Calculated properties

Compound & Symmetry & Case & Functional & Remark & Result & experimental value \\
\hline
orthorhombic Ca$_2$Si & Pnma, No. 62 & sheared by +1.8% between the [100] and [010] axes & DFT (PBE) & - & calculated smallest direct gap 0.197 eV & unstrained Ca2Si (Pnma): band gap 0.9 eV (298 K) \\
NiSe & P42/mmc & - & r2SCAN meta-GGA & - & lowest optical phonon at the zone centre (negative if imaginary) 130.6 cm⁻¹ & - \\
O8 Ti2 V1 W1 & C222, No. 21 & - & SevenNet-0 (machine-learned potential) & doubtful: it relaxed to a cell whose proportions differ from the given one's by over 8%; without LO-TO splitting & top optical phonon 811 cm⁻¹ & - \\
CuAu-ordered Ga$_2$AsP & P$\bar{4}$m2, No. 115 & biaxially strained by +2% in the (001) plane & rSCAN & - & energy relative to the unstrained cell 7.029 meV/atom; mean in-plane stress, positive in tension 2.575 GPa & - \\
CuAu-ordered InAlAs2 & P-4m2 & - & DFT (PBEsol) & - & density 4.769 g/cm³; mean distance to the nearest neighbour 2.512 Å; lattice constant a 4.158 Å; lattice constant c 5.874 Å; mean distance from the As site to its 4 nearest neighbours 2.547 Å & - \\
Hf2VN3 & P-3m1 & +2.4% biaxial strain in the (11-20) plane & DFT-LDA & - & calculated band gap 0.00 eV & - \\
B4 Eu4 Ir7 Rh3 & R$\bar{3}$m, No. 166 & - & PBE+U & - & largest spin moment on one atom 6.680 μB & - \\
TiMoN & C2 & - & SevenNet-l3i5 (machine-learned potential) & - & bulk modulus 220 GPa & - \\